First-principles data

With r2SCAN meta-GGA, we obtain for Ge substituting for B in BaB2VO6 (R-3) (1 in 8) a total magnetization of the cell of 5 Bohr magnetons.